First-principles data

Fe2Ir9Zn [P4/mmm] | DFT-r2SCAN | net spin moment: 0.00 μB per atom
Y5Mg24 [I-43m] | DFT-r2SCAN | net spin moment: 0.02 μB per atom